Computed values

| Formula | Functional | Remark | Thermochemical threshold energy at 0 K [eV] |
|---|---|---|---|
| gas-phase electron-impact dissociative ionization TaF4(OH) + e⁻ → OH⁺ + TaF4 + 2e⁻ | B2GP-PLYP-D3(BJ)//ωB97X-D3(BJ) | not checked against measurements | 17.98 |
| gas-phase ion-pair formation e⁻ + Hf(NMe2)4 → Hf(NMe2)3⁺ + NMe2⁻ + e⁻ | B2GP-PLYP-D3(BJ)//ωB97X-D3(BJ) | not checked against measurements | 8.90 |